TaWMo2Se8 [Pmm2], +1.5% biaxial strain in the (010) plane by GFN1-xTB (tight binding) → DOS near EF (about ±0.4 eV) 0.299 states/eV per atom, elastic strain energy 4.610 meV per atom, mean biaxial stress (tension positive) 2.481 GPa
orthorhombic Al8Cu2Ni5Rh [Cmmm] by PBEsol → DOS near EF (about ±0.4 eV) 0.364 states/eV per atom
tetragonal Zr2Hf5C7 [I4/mmm], -3% biaxial strain in the (001) plane by LDA → DOS near EF (about ±0.4 eV) 0.149 states/eV per atom
orthorhombic W4GeSi7 [Amm2], at 2 GPa by PBEsol → DOS near EF (about ±0.4 eV) 0.136 states/eV per atom
orthorhombic IrMoSiGe [Pmm2], at 3 GPa by WC → DOS near EF (about ±0.4 eV) 0.531 states/eV per atom
monoclinic MoNbW2Ge2Si6 [Pm], +2% biaxial strain in the (001) plane by PBEsol+SOC → DOS near EF (about ±0.4 eV) 0.242 states/eV per atom
trigonal NbTaN2 [P3m1], at 10 GPa by PBEsol → DOS near EF (about ±0.4 eV) 0.297 states/eV per atom
ZrTiV2Co4Si4 [Pm], -1% biaxial strain in the (001) plane by PBE → DOS near EF (about ±0.4 eV) 0.809 states/eV per atom, elastic strain energy 2.780 meV per atom, mean biaxial stress (tension positive) -3.405 GPa
spinel Ti2MgO4, at 2.5 GPa by GFN1-xTB (tight binding) → DOS near EF (about ±0.4 eV) 0.919 states/eV per atom
trigonal Sn2W2SeTe7 [P3m1] by rev-vdW-DF2 → DOS near EF (about ±0.4 eV) 0.409 states/eV per atom
orthorhombic Bi4In3Ag5 [Pmm2] by r²SCAN → DOS near EF (about ±0.4 eV) 0.364 states/eV per atom
trigonal Cu2SSe [P3m1], -1% biaxial strain in the (100) plane by PBE+D3(BJ) → DOS near EF (about ±0.4 eV) 0.347 states/eV per atom
W2MoN3 [P3m1], -2% biaxial strain in the (0001) plane by PBE → DOS near EF (about ±0.4 eV) 0.665 states/eV per atom, mean biaxial stress (tension positive) -9.038 GPa
Si7C4Ge3 [Cm], -1.5% uniaxial strain along [001] by PBE+D3 → DOS near EF (about ±0.4 eV) 0.120 states/eV per atom, elastic strain energy 1.544 meV per atom, uniaxial stress (tension positive) -2.215 GPa
Sn2Si6C5Ge3 [P3m1], +4.5% shear strain between [1-100] and [0001] by rev-vdW-DF2 → DOS near EF (about ±0.4 eV) 0.169 states/eV per atom, elastic strain energy 0.455 meV per atom, shearing stress 0.103 GPa
trigonal NbTaHfC3 [P-3m1], P-3m1 order with 33% unlike pairs by PBEsol → DOS near EF (about ±0.4 eV) 0.301 states/eV per atom
tetragonal Al12Nb3Sc [P4mm] by PBE → DOS near EF (about ±0.4 eV) 0.344 states/eV per atom
tetragonal Al8Mn4La [I4/mmm], -2.25% biaxial strain in the (001) plane by LDA → DOS near EF (about ±0.4 eV) 0.650 states/eV per atom, spin polarisation of the electronic states near the Fermi level -25.13 %, largest on-site spin moment 2.356 Bohr magnetons
orthorhombic Bi2TiLa3O9 [Cmmm] by r²SCAN → DOS near EF (about ±0.4 eV) 0.510 states/eV per atom
trigonal Re2SSe3 [P-3m1] by PBE+D3(BJ) → DOS near EF (about ±0.4 eV) 0.687 states/eV per atom, modulus of rigidity (Hill average) 33.68 GPa, Young's modulus (Voigt–Reuss–Hill average) 80.71 GPa, elastic tensor component C11 118.7 GPa, elastic tensor component C12 -12.21 GPa, elastic tensor component C13 30.81 GPa
monoclinic CuCoTe4 [P2_1/c], +3% biaxial strain in the (001) plane by PW91 → DOS near EF (about ±0.4 eV) 0.476 states/eV per atom, elastic strain energy 15.57 meV per atom, mean biaxial stress (tension positive) 3.384 GPa
klockmannite CuSe, at 3 GPa by PBEsol → DOS near EF (about ±0.4 eV) 0.313 states/eV per atom
TaW4Ge3Si7 [Cm] by r2SCAN+SOC → DOS near EF (about ±0.4 eV) 0.227 states/eV per atom
TiNb [Cmmm] by TPSS → DOS near EF (about ±0.4 eV) 1.592 states/eV per atom
monoclinic CuCo7Ta4 [C2/m] by revPBE → DOS near EF (about ±0.4 eV) 1.447 states/eV per atom
monoclinic Zr5Hf2CN6 [Cm], +2.4% biaxial strain in the (001) plane by r²SCAN → DOS near EF (about ±0.4 eV) 0.290 states/eV per atom
hexagonal Nb5N6 [P6_3/mcm] by PBEsol → DOS near EF (about ±0.4 eV) 0.314 states/eV per atom
tetragonal Al3Ni9C [P4/mmm], -2.4% biaxial strain in the (001) plane by PBE (remark: doubtful: the average over energy may be far from the value at the Fermi level itself, and can even change the other way) → DOS near EF (about ±0.4 eV) 0.647 states/eV per atom
monoclinic Sn2Ge3Si7 [Cm], +3% uniaxial strain along [001] by LAK → DOS near EF (about ±0.4 eV) 0.158 states/eV per atom
hexagonal AlNb3C2 [P6_3/mmc], +2% biaxial strain in the (0001) plane by optB88-vdW → DOS near EF (about ±0.4 eV) 0.362 states/eV per atom
rhombohedral SnGe2Sb2S6 [R3m] by r2SCAN+rVV10 → DOS near EF (about ±0.4 eV) 0.145 states/eV per atom
CaHf4O8 [R-3m] by PBE → DOS near EF (about ±0.4 eV) 0.292 states/eV per atom